Relaxed structures from a DFT study of Cr on Si's site at the Si core of the Frank partial of vacancy type in SiC (P63mc)

They can include metastable forms and reference structures, such as a clean host or a free molecule. Learned potentials proposed many of the starting structures, and made any amorphous part.

The defect in the dipole's cell (C360CrSi359, net moment 2 μB), relaxed in r2SCAN:
720
Lattice="15.9459 -19.0004 0.0069 16.0182 19.0004 0.1043 0 0 12.3107" pbc="T T T"
Si 19.472 -8.435 0.049
C 21.251 -8.998 0.053
C 14.195 -6.488 0.05
C 19.478 -6.547 0.073
Si 15.981 -5.93 0.069
Si 21.233 -5.865 0.076
C 16.029 -4.059 0.106
C 21.245 -3.999 0.101
C 10.709 -3.707 0.068
Si 17.793 -3.438 0.111
Si 12.549 -3.336 0.104
C 26.537 -3.334 0.112
C 8.989 2.864 0.12
Si 21.249 3.99 0.148
C 10.689 5.604 0.117
Si 7.117 5.746 0.066
C 16.011 5.93 0.124
C 21.276 5.851 0.107
Si 12.458 6.375 0.12
Si 17.771 6.572 0.116
C 7.126 7.653 0.065
C 12.468 8.254 0.097
C 17.769 8.464 0.091
Si 10.659 8.682 0.087
Si 15.992 9.079 0.091
C 10.662 10.564 0.065
C 17.872 -1.565 0.152
C 12.691 -1.511 0.188
Si 10.981 -0.87 0.237
Si 16.132 -0.935 0.162
Si 21.35 -0.911 0.155
C 16.126 0.93 0.195
Si 14.39 1.55 0.209
Si 19.538 1.553 0.224
C 14.294 3.41 0.164
C 19.492 3.423 0.158
Si 10.734 3.745 0.155
Si 16.032 4.057 0.154
C 11.044 0.918 0.295
C 21.274 0.918 0.306
Si 9.223 1.024 0.399
Si 6.356 0.232 1.223
C 4.493 -0.356 1.344
C 25.259 0.457 1.346
C 7.999 -3.316 1.406
C 2.63 -2.901 1.443
Si 4.458 -2.305 1.417
Si 0.791 0.325 1.423
C 16.784 -16.752 1.468
C 18.618 -14.2 1.519
C 13.233 -14.038 1.499
Si 15.031 -13.488 1.512
Si 20.406 -13.518 1.547
C 15.041 -11.57 1.542
C 9.731 -11.099 1.518
Si 13.285 -10.822 1.536
C 7.945 -8.386 1.501
Si 11.513 -8.147 1.538
C 6.165 -5.673 1.476
Si 7.97 -5.223 1.462
Si 24.223 -1.101 1.542
C 30.897 -0.304 1.536
Si 27.188 0.531 1.479
C 6.349 2.286 1.479
Si 2.665 2.878 1.468
C 20.401 -11.589 1.574
Si 18.607 -10.997 1.562
C 18.597 -9.097 1.581
C 13.265 -8.93 1.554
C 23.924 -8.748 1.601
Si 16.829 -8.457 1.577
Si 22.117 -8.306 1.596
C 16.842 -6.568 1.605
C 22.116 -6.438 1.611
C 11.519 -6.265 1.556
Si 18.607 -5.937 1.615
Si 13.338 -5.832 1.592
Si 23.864 -5.71 1.601
C 18.641 -4.064 1.645
C 13.397 -3.983 1.639
C 23.844 -3.89 1.601
Si 20.39 -3.405 1.646
Si 9.817 -3.01 1.61
Si 25.496 -2.97 1.606
C 29.122 -2.929 1.57
C 27.366 2.52 1.562
Si 29.188 3.026 1.574
Si 8.039 3.307 1.632
Si 23.878 3.797 1.576
C 8.029 5.218 1.618
C 23.933 5.644 1.587
Si 25.754 6.002 1.6
Si 9.777 6.097 1.647
Si 20.415 6.509 1.644
C 9.797 7.981 1.629
Si 7.982 8.373 1.606
C 15.124 8.423 1.635
C 20.418 8.391 1.622
Si 23.994 8.724 1.608
Si 13.329 8.941 1.631
Si 18.656 9.078 1.625
C 13.32 10.841 1.607
C 18.642 10.977 1.606
Si 11.511 11.297 1.602
Si 22.203 11.416 1.602
Si 16.858 11.634 1.603
C 11.496 13.211 1.59
C 16.842 13.556 1.582
Si 13.218 14.09 1.58
Si 18.64 14.174 1.575
Si 14.98 16.757 1.555
Si 15.181 -3.418 1.65
C 15.277 -1.554 1.699
C 20.486 -1.544 1.687
Si 13.55 -0.915 1.725
Si 18.728 -0.937 1.696
Si 16.958 1.563 1.733
C 11.68 3.321 1.706
C 16.896 3.439 1.697
C 22.093 3.359 1.691
Si 13.411 3.99 1.698
Si 18.641 4.056 1.692
C 13.372 5.841 1.664
C 18.641 5.932 1.659
Si 15.126 6.537 1.659
C 9.95 -1.179 1.805
C 13.569 0.927 1.758
C 18.695 0.928 1.753
Si 11.829 1.506 1.809
Si 22.167 1.514 1.884
C 8.765 -0.068 2.046
C 7.283 -0.558 2.611
Si 24.479 1.275 2.831
Si 7.181 -2.509 2.9
Si 3.567 0.306 2.916
C 14.041 -16.691 3.003
Si 15.874 -16.097 3.012
C 15.913 -14.172 3.046
Si 12.382 -13.297 3.043
Si 8.847 -7.848 3.04
C 8.832 -5.949 3.018
Si 5.314 -4.946 3.007
C 5.347 -3.002 2.966
C 1.72 -0.324 2.952
C 28.061 -0.27 3.039
C 3.587 2.238 2.998
Si 5.405 2.908 3.026
Si 17.713 -13.556 3.062
C 17.717 -11.637 3.093
C 12.383 -11.384 3.07
Si 15.942 -10.969 3.087
Si 21.264 -10.886 3.122
Si 10.637 -10.569 3.06
C 15.934 -9.074 3.109
C 21.251 -8.997 3.13
C 10.6 -8.677 3.07
Si 14.177 -8.366 3.101
Si 19.472 -8.435 3.127
Si 24.798 -8.041 3.14
C 14.194 -6.488 3.128
C 24.8 -6.17 3.138
Si 15.98 -5.93 3.147
Si 10.661 -5.571 3.095
Si 26.521 -5.268 3.135
C 10.709 -3.707 3.145
Si 22.988 -3.318 3.138
C 26.494 -3.337 3.137
Si 28.161 -2.333 3.1
C 23.151 -1.421 3.112
Si 29.962 0.356 3.071
C 24.699 3.092 3.095
Si 26.544 3.325 3.111
C 5.383 4.871 3.079
C 26.602 5.247 3.135
Si 7.117 5.746 3.144
Si 23.075 6.329 3.139
C 7.126 7.654 3.142
C 23.077 8.204 3.145
C 10.663 10.562 3.143
C 21.304 10.847 3.143
C 15.975 10.982 3.147
Si 14.175 11.553 3.142
Si 19.539 11.587 3.141
C 14.148 13.495 3.122
C 19.529 13.507 3.119
Si 15.93 14.189 3.117
C 15.909 16.118 3.096
Si 17.731 16.751 3.084
C 19.479 -6.547 3.15
Si 21.234 -5.866 3.153
C 16.028 -4.06 3.184
C 21.25 -4 3.174
Si 17.791 -3.438 3.19
Si 12.548 -3.336 3.182
C 17.87 -1.565 3.23
Si 16.131 -0.935 3.24
Si 21.355 -0.914 3.23
C 8.989 2.864 3.197
C 14.294 3.41 3.242
C 19.493 3.422 3.235
Si 10.734 3.745 3.232
Si 21.249 3.99 3.226
Si 16.032 4.057 3.232
C 10.689 5.604 3.194
C 16.011 5.93 3.202
C 21.276 5.851 3.185
Si 12.458 6.375 3.198
Si 17.771 6.572 3.194
C 12.468 8.253 3.175
C 17.769 8.464 3.169
Si 10.66 8.68 3.165
Si 21.322 8.957 3.156
Si 15.992 9.079 3.169
C 12.691 -1.511 3.265
Si 10.981 -0.87 3.314
C 16.125 0.93 3.273
Si 14.389 1.55 3.287
Si 19.539 1.551 3.302
C 11.044 0.918 3.373
C 21.276 0.916 3.383
Si 9.223 1.024 3.476
Si 6.356 0.232 4.3
C 4.494 -0.356 4.421
C 25.258 0.459 4.422
C 16.783 -16.753 4.545
Si 7.97 -5.223 4.539
C 7.999 -3.316 4.484
C 2.631 -2.901 4.52
Si 4.459 -2.305 4.494
Si 0.791 0.324 4.501
Si 2.665 2.878 4.546
C 18.618 -14.2 4.597
C 13.233 -14.038 4.577
Si 15.031 -13.488 4.59
Si 20.406 -13.518 4.625
C 15.041 -11.57 4.62
C 9.731 -11.099 4.595
Si 18.607 -10.997 4.639
Si 13.285 -10.822 4.613
C 13.265 -8.93 4.632
C 7.945 -8.386 4.579
Si 11.513 -8.147 4.616
C 11.519 -6.265 4.634
C 6.165 -5.673 4.553
C 29.113 -2.933 4.642
Si 24.225 -1.104 4.616
C 30.894 -0.306 4.613
Si 27.186 0.531 4.555
C 6.35 2.285 4.557
C 27.366 2.52 4.639
Si 14.975 16.755 4.63
C 20.401 -11.588 4.652
C 18.597 -9.097 4.659
C 23.924 -8.748 4.678
Si 16.829 -8.457 4.655
Si 22.117 -8.306 4.674
C 16.843 -6.568 4.682
C 22.117 -6.438 4.688
Si 18.608 -5.937 4.692
Si 13.338 -5.832 4.67
Si 23.865 -5.712 4.678
C 18.643 -4.064 4.721
C 13.396 -3.983 4.717
C 23.842 -3.892 4.675
Si 15.18 -3.418 4.728
Si 20.393 -3.405 4.72
Si 9.817 -3.01 4.688
Si 25.494 -2.976 4.669
Si 29.188 3.026 4.651
Si 8.039 3.307 4.71
Si 23.878 3.8 4.655
C 8.029 5.218 4.696
C 23.933 5.646 4.666
C 13.372 5.841 4.741
C 18.641 5.932 4.737
Si 25.754 6.003 4.678
Si 9.777 6.096 4.725
Si 15.126 6.537 4.737
Si 20.416 6.509 4.722
C 9.797 7.98 4.706
Si 7.982 8.373 4.683
C 15.124 8.423 4.712
C 20.418 8.391 4.699
Si 23.994 8.724 4.686
Si 13.329 8.941 4.709
Si 18.656 9.078 4.703
C 13.32 10.841 4.685
C 18.642 10.977 4.684
Si 11.511 11.297 4.679
Si 22.203 11.416 4.679
Si 16.859 11.634 4.681
C 11.497 13.213 4.666
C 16.843 13.556 4.66
Si 13.219 14.088 4.657
Si 18.64 14.174 4.653
C 15.276 -1.554 4.777
C 20.487 -1.544 4.762
Si 13.549 -0.915 4.803
Si 18.729 -0.937 4.772
C 13.568 0.927 4.835
C 18.695 0.928 4.83
Si 16.958 1.562 4.811
C 11.68 3.321 4.784
C 16.896 3.439 4.775
C 22.093 3.359 4.769
Si 13.411 3.99 4.775
Si 18.642 4.056 4.77
C 9.95 -1.179 4.882
Si 11.829 1.506 4.886
Si 22.167 1.514 4.961
C 8.765 -0.068 5.124
C 7.283 -0.558 5.689
Si 24.479 1.274 5.908
C 5.347 -3.002 6.044
Si 7.181 -2.509 5.977
C 1.72 -0.324 6.029
Si 3.567 0.306 5.993
C 14.041 -16.691 6.081
Si 15.874 -16.097 6.09
C 15.913 -14.172 6.124
Si 17.713 -13.556 6.139
Si 12.382 -13.297 6.121
C 12.383 -11.384 6.148
Si 10.637 -10.569 6.138
C 10.6 -8.677 6.148
Si 8.847 -7.848 6.118
C 8.832 -5.949 6.096
Si 5.314 -4.946 6.084
C 28.061 -0.27 6.116
Si 29.963 0.356 6.149
C 3.587 2.238 6.076
Si 5.405 2.908 6.104
C 17.717 -11.637 6.171
Si 15.942 -10.969 6.164
Si 21.264 -10.885 6.199
C 15.934 -9.074 6.186
C 21.251 -8.997 6.207
Si 14.177 -8.366 6.179
Si 19.472 -8.435 6.204
Si 24.798 -8.041 6.218
C 14.194 -6.488 6.206
C 19.479 -6.547 6.227
C 24.8 -6.17 6.216
Si 15.98 -5.93 6.224
Si 21.234 -5.866 6.23
Si 10.661 -5.571 6.173
Si 26.521 -5.268 6.211
C 21.25 -4 6.25
C 10.709 -3.707 6.223
Si 22.988 -3.318 6.211
C 26.494 -3.337 6.195
Si 28.162 -2.332 6.175
C 23.15 -1.421 6.185
C 24.699 3.092 6.173
Si 26.544 3.325 6.188
C 5.383 4.871 6.157
C 26.602 5.247 6.213
Si 7.118 5.746 6.222
Si 23.075 6.328 6.218
C 7.127 7.654 6.22
C 23.077 8.203 6.224
C 17.769 8.464 6.247
Si 10.66 8.68 6.242
Si 21.322 8.956 6.234
Si 15.992 9.079 6.247
C 10.663 10.562 6.22
C 21.305 10.847 6.221
C 15.975 10.982 6.224
Si 14.175 11.553 6.22
Si 19.539 11.587 6.219
C 14.148 13.495 6.2
C 19.529 13.507 6.196
Si 15.93 14.189 6.194
C 15.909 16.118 6.17
Si 17.731 16.751 6.16
C 16.028 -4.06 6.261
Si 17.791 -3.438 6.266
Si 12.548 -3.336 6.26
C 17.87 -1.565 6.306
C 12.691 -1.511 6.343
Si 16.131 -0.935 6.317
Si 21.355 -0.914 6.306
C 8.989 2.864 6.275
C 14.294 3.41 6.319
C 19.493 3.422 6.313
Si 10.734 3.745 6.31
Si 21.249 3.99 6.304
Si 16.032 4.057 6.31
C 10.689 5.604 6.272
C 16.011 5.93 6.28
C 21.277 5.851 6.263
Si 12.458 6.375 6.275
Si 17.771 6.572 6.272
C 12.468 8.253 6.253
Si 10.981 -0.87 6.392
C 16.125 0.93 6.35
Si 14.389 1.55 6.364
Si 19.539 1.551 6.379
C 11.044 0.918 6.451
C 21.275 0.915 6.461
Si 9.223 1.024 6.554
Si 6.356 0.232 7.378
C 4.494 -0.356 7.499
C 25.259 0.458 7.498
C 16.784 -16.752 7.623
C 6.165 -5.673 7.631
Si 7.97 -5.223 7.617
C 7.999 -3.316 7.561
C 2.63 -2.901 7.598
Si 4.458 -2.305 7.572
Si 0.792 0.325 7.578
Si 27.188 0.531 7.632
C 6.349 2.286 7.634
Si 2.665 2.878 7.623
C 18.618 -14.2 7.674
C 13.233 -14.038 7.655
Si 15.031 -13.488 7.667
Si 20.406 -13.518 7.703
C 15.041 -11.57 7.697
C 20.401 -11.589 7.729
C 9.731 -11.1 7.673
Si 18.607 -10.997 7.717
Si 13.285 -10.823 7.691
C 18.597 -9.097 7.736
C 13.265 -8.931 7.71
Si 16.829 -8.457 7.732
C 7.945 -8.386 7.656
Si 11.513 -8.147 7.694
C 11.519 -6.265 7.712
Si 13.338 -5.832 7.747
C 23.845 -3.89 7.75
Si 25.496 -2.97 7.733
C 29.124 -2.929 7.714
Si 24.221 -1.101 7.689
C 30.897 -0.304 7.69
C 27.366 2.52 7.716
Si 29.188 3.026 7.729
Si 23.878 3.795 7.735
C 23.933 5.643 7.745
C 11.497 13.211 7.742
C 16.842 13.556 7.737
Si 13.218 14.091 7.735
Si 18.64 14.175 7.73
Si 14.98 16.757 7.705
C 23.924 -8.748 7.756
Si 22.117 -8.306 7.751
C 16.842 -6.568 7.759
C 22.117 -6.438 7.766
Si 18.607 -5.937 7.769
Si 23.864 -5.71 7.755
C 18.641 -4.064 7.797
C 13.397 -3.983 7.794
Si 15.181 -3.418 7.806
Si 20.39 -3.405 7.795
Si 9.817 -3.01 7.765
C 20.485 -1.544 7.837
Si 18.727 -0.937 7.849
Si 8.039 3.307 7.788
C 22.093 3.357 7.847
Si 18.641 4.056 7.847
C 8.029 5.218 7.774
C 13.372 5.841 7.819
C 18.641 5.932 7.814
Si 25.754 6.002 7.756
Si 9.777 6.097 7.803
Si 15.126 6.537 7.814
Si 20.415 6.509 7.799
C 9.797 7.981 7.784
Si 7.982 8.374 7.761
C 15.124 8.423 7.79
C 20.418 8.391 7.777
Si 23.995 8.724 7.764
Si 13.33 8.941 7.787
Si 18.656 9.078 7.781
C 13.32 10.841 7.763
C 18.642 10.977 7.761
Si 11.511 11.297 7.756
Si 22.203 11.416 7.757
Si 16.859 11.634 7.759
C 15.277 -1.554 7.854
Si 13.55 -0.915 7.88
C 13.568 0.927 7.913
C 18.695 0.928 7.908
Si 16.958 1.563 7.888
C 11.68 3.321 7.862
C 16.896 3.439 7.852
Si 13.411 3.99 7.853
C 9.95 -1.179 7.96
Si 11.829 1.506 7.964
Si 22.167 1.512 8.038
C 8.765 -0.068 8.202
C 7.282 -0.558 8.766
Si 24.478 1.261 8.988
C 5.347 -3.002 9.122
Si 7.181 -2.509 9.055
C 1.72 -0.323 9.107
Si 3.567 0.306 9.071
C 14.043 -16.69 9.158
Si 15.875 -16.096 9.168
C 15.914 -14.172 9.201
Si 17.713 -13.555 9.217
Si 12.381 -13.299 9.199
C 17.717 -11.637 9.248
C 12.383 -11.385 9.225
Si 15.942 -10.97 9.242
Si 10.637 -10.569 9.215
C 10.6 -8.678 9.226
Si 8.847 -7.848 9.195
C 8.832 -5.949 9.174
Si 5.313 -4.946 9.162
C 26.541 -3.335 9.219
Si 28.176 -2.316 9.246
C 28.069 -0.264 9.192
Si 29.966 0.359 9.226
C 3.587 2.238 9.154
Si 5.405 2.908 9.182
C 5.383 4.871 9.235
C 15.907 16.119 9.249
Si 17.731 16.752 9.238
Si 21.264 -10.886 9.277
C 15.935 -9.074 9.264
C 21.251 -8.998 9.284
Si 14.177 -8.366 9.256
Si 19.472 -8.435 9.282
Si 24.796 -8.04 9.297
C 14.195 -6.488 9.284
C 19.479 -6.547 9.305
C 24.796 -6.167 9.295
Si 15.981 -5.93 9.302
Si 21.233 -5.865 9.307
Si 10.661 -5.571 9.25
Si 26.52 -5.269 9.29
C 16.029 -4.06 9.339
C 21.245 -3.999 9.322
C 10.709 -3.707 9.301
Si 17.793 -3.438 9.344
Si 12.549 -3.336 9.338
Si 22.984 -3.306 9.281
C 23.142 -1.416 9.251
C 24.698 3.081 9.254
Si 26.544 3.32 9.267
C 26.6 5.244 9.29
C 10.689 5.604 9.35
Si 7.118 5.746 9.299
C 21.276 5.85 9.34
Si 23.075 6.328 9.295
Si 17.771 6.572 9.349
C 7.126 7.653 9.298
C 23.077 8.203 9.301
C 12.468 8.254 9.33
C 17.769 8.464 9.324
Si 10.659 8.682 9.32
Si 21.322 8.957 9.311
Si 15.992 9.079 9.324
C 10.662 10.564 9.298
C 21.304 10.847 9.299
C 15.974 10.983 9.302
Si 14.175 11.554 9.298
Si 19.539 11.587 9.296
C 14.148 13.497 9.277
C 19.529 13.508 9.274
Si 15.93 14.19 9.272
C 17.872 -1.565 9.384
C 12.691 -1.511 9.421
Si 16.132 -0.935 9.395
Si 21.349 -0.911 9.382
C 16.125 0.93 9.428
Si 14.39 1.55 9.442
C 8.989 2.864 9.353
C 14.294 3.41 9.397
C 19.492 3.422 9.391
Si 10.734 3.745 9.388
Si 21.249 3.989 9.381
Si 16.032 4.057 9.387
C 16.011 5.93 9.357
Si 12.458 6.375 9.353
Si 10.981 -0.87 9.47
C 11.044 0.918 9.528
C 21.274 0.917 9.539
Si 19.538 1.552 9.457
Si 9.223 1.024 9.632
Si 6.356 0.232 10.456
C 7.999 -3.316 10.639
Si 4.458 -2.305 10.65
C 4.493 -0.356 10.577
C 25.26 0.427 10.58
C 16.784 -16.752 10.701
C 13.232 -14.039 10.732
Si 15.031 -13.488 10.745
C 7.945 -8.386 10.734
C 6.165 -5.673 10.709
Si 7.97 -5.223 10.695
C 2.63 -2.9 10.676
Si 0.792 0.325 10.656
Si 27.19 0.524 10.711
C 6.349 2.286 10.712
Si 2.665 2.878 10.701
C 18.618 -14.2 10.752
Si 20.406 -13.518 10.78
C 15.041 -11.57 10.775
C 20.401 -11.589 10.807
C 9.73 -11.1 10.751
Si 18.607 -10.996 10.794
Si 13.285 -10.823 10.769
C 18.597 -9.097 10.814
C 13.265 -8.931 10.787
C 23.923 -8.748 10.834
Si 16.829 -8.457 10.81
Si 22.115 -8.308 10.829
Si 11.513 -8.147 10.771
C 16.843 -6.568 10.837
C 22.111 -6.441 10.844
C 11.519 -6.265 10.789
Si 18.608 -5.937 10.847
Si 13.339 -5.832 10.825
Si 23.856 -5.708 10.833
C 23.785 -3.888 10.831
Cr 25.542 -3.062 10.822
Si 9.817 -3.01 10.843
C 29.116 -2.926 10.798
Si 24.205 -1.14 10.771
C 30.897 -0.304 10.768
C 27.365 2.515 10.795
Si 29.188 3.025 10.807
Si 23.878 3.795 10.812
C 23.933 5.643 10.822
Si 25.754 6.002 10.834
Si 7.981 8.373 10.839
Si 23.994 8.724 10.841
C 13.32 10.841 10.841
C 18.642 10.977 10.839
Si 11.512 11.299 10.835
Si 22.203 11.416 10.835
Si 16.858 11.634 10.837
C 11.499 13.214 10.822
C 16.842 13.557 10.815
Si 13.218 14.093 10.813
Si 18.64 14.175 10.808
Si 14.978 16.757 10.786
C 18.645 -4.064 10.876
C 13.397 -3.983 10.872
Si 15.181 -3.418 10.883
Si 20.396 -3.405 10.876
C 15.277 -1.554 10.932
C 20.489 -1.543 10.918
Si 18.729 -0.937 10.928
Si 8.039 3.307 10.865
C 11.68 3.321 10.939
C 16.896 3.439 10.93
C 22.092 3.358 10.925
Si 13.411 3.99 10.931
Si 18.641 4.056 10.925
C 8.029 5.218 10.851
C 13.372 5.841 10.897
C 18.641 5.932 10.892
Si 9.777 6.097 10.88
Si 15.126 6.537 10.892
Si 20.415 6.509 10.877
C 9.797 7.981 10.862
C 15.124 8.423 10.868
C 20.418 8.391 10.855
Si 13.329 8.941 10.864
Si 18.656 9.078 10.858
C 9.95 -1.179 11.038
Si 13.55 -0.915 10.958
C 13.569 0.927 10.991
C 18.695 0.928 10.986
Si 11.829 1.506 11.042
Si 16.958 1.562 10.966
Si 22.167 1.513 11.116
C 8.765 -0.068 11.28
C 7.282 -0.558 11.844
Si 7.181 -2.509 12.133
Si 3.567 0.306 12.149
Si 24.48 1.262 12.061
C 14.043 -16.69 12.236
Si 15.875 -16.096 12.245
Si 5.313 -4.946 12.24
C 5.347 -3.002 12.199
C 1.72 -0.323 12.185
C 3.587 2.238 12.231
C 15.914 -14.172 12.279
Si 17.713 -13.556 12.294
Si 12.381 -13.298 12.276
C 17.717 -11.637 12.326
C 12.383 -11.385 12.303
Si 15.942 -10.97 12.32
Si 10.637 -10.569 12.293
C 15.935 -9.074 12.342
C 10.6 -8.678 12.303
Si 14.177 -8.366 12.334
Si 8.847 -7.848 12.273
C 8.832 -5.949 12.251
Si 10.661 -5.571 12.328
Si 28.174 -2.315 12.337
C 28.069 -0.264 12.274
Si 29.966 0.359 12.305
Si 5.405 2.908 12.259
C 24.699 3.084 12.326
Si 26.544 3.321 12.344
C 5.383 4.871 12.312
C 15.907 16.119 12.328
Si 17.73 16.752 12.316
Si 21.264 -10.886 12.355
Si 24.796 -8.04 12.373
C 24.795 -6.168 12.37
Si 26.518 -5.268 12.366
Si 22.983 -3.307 12.379
C 23.145 -1.417 12.353
C 26.601 5.245 12.368
Si 23.075 6.328 12.372
C 23.077 8.204 12.378
Si 21.322 8.957 12.389
C 21.304 10.847 12.376
C 15.974 10.983 12.38
Si 14.175 11.554 12.375
Si 19.539 11.587 12.374
C 14.148 13.496 12.355
C 19.529 13.508 12.352
Si 15.93 14.189 12.35
